{"compound": "cubic C", "space_group": "Fd-3m", "system": "As_C at the (111) intrinsic stacking fault, defect charge 0, associated carrier present (high-doping regime), vs. its site in the bulk", "method": "HSE06 on r²SCAN geometries (VASP)", "remark": "not checked against measurements; the cell has little or no gap", "E_seg (hexagonal stacking, 0.3 Å from the fault midplane) [eV]": -0.241, "E_seg (hexagonal stacking, 1.8 Å from the fault midplane) [eV]": -0.105}
{"compound": "cubic ScAl3", "space_group": "Pm-3m", "system": "Ga substituting for Sc at the (111) antiphase boundary, displacement vector 1/2[1-10], relative to its bulk site", "method": "RPBE on rescaled r²SCAN geometries (VASP)", "remark": "not checked against measurements; the reference site may not be converged", "E_seg (1.2 Å from the fault midplane, coordinated by 11 Al + 1 Sc) [eV]": -0.621, "site energy at 3.5 Å from the fault center with 12 Al neighbors [eV]": -0.173}
{"compound": "cubic BP", "space_group": "F-43m", "system": "copper interstitial at a coherent twin boundary (CTB) lying on (111), rotational twin, net charge +1, vs. its bulk ground-state site on whichever side of the polar twin plane is lower in energy", "method": "PBEsol on rescaled r²SCAN geometries (VASP)", "remark": "not checked against measurements; uncertain by about 0.005 eV from the potential step across the fault", "relative energy of the site coordinated by 4 B, 2.3 Å from the fault centre towards the cation-terminated face [eV]": 0.043, "site energy E_site for a position adjacent to 4 B and offset 3.0 Å from the middle of the fault toward the anion-polar face [eV]": -0.001}
{"compound": "cubic Ir", "space_group": "Fm-3m", "system": "Mo solute atom at the (111) surface, unreconstructed vicinal (332) surface, close-packed B-type steps (triangular microfacet), terrace width 12.5 Å, one Mo per 8.1 Å of step length, relative to Mo substituting for a surface Ir atom at the terrace center", "method": "PBEsol", "remark": "not checked against measurements", "E_site (solute replacing Ir at the step edge) [eV]": -0.07, "substitutional site energy at a surface-layer Ir position at the step bottom [eV]": -0.33, "site energy as a step-attached adatom (extra Ir atom referenced to the bulk) [eV]": 0.86, "energy of the terrace adatom site, with the extra Ir atom at its bulk chemical potential [eV]": 1.82}
{"compound": "GaSb", "space_group": "F-43m", "system": "interstitial Li at the antiphase boundary on (110), charge +1, relative to its lowest site in the bulk", "method": "PBEsol on rescaled r²SCAN geometries (VASP)", "remark": "not checked against measurements", "E_seg (1.1 Å from the fault midplane, coordinated by 3 Ga + 1 Sb) [eV]": 0.015, "E_seg (3.2 Å from the fault midplane, coordinated by 4 Ga + 6 Sb) [eV]": -0.042}
{"compound": "cubic Ag", "space_group": "Fm-3m", "system": "tellurium on a silver site at a coherent twin boundary (CTB) on (111), with respect to the same site in the bulk", "method": "r²SCAN (VASP)", "remark": "not checked against measurements", "E_seg (hexagonal stacking, 0.0 Å from the fault midplane) [eV]": -0.031, "relative energy of the site with local cubic stacking at a distance of 2.4 Å from the middle of the fault [eV]": -0.028, "relative energy of the site with local cubic stacking at a distance of 4.8 Å from the middle of the fault [eV]": -0.002}
{"compound": "cubic Au", "space_group": "Fm-3m", "system": "tin on a gold site at a coherent twin boundary (CTB) on (111), with respect to the same site in the bulk", "method": "PBEsol on rescaled r²SCAN geometries (VASP)", "remark": "not checked against measurements", "E_seg (hexagonal stacking, 0.0 Å from the fault midplane) [eV]": -0.063, "relative energy of the site with local cubic stacking at a distance of 2.4 Å from the middle of the fault [eV]": -0.049}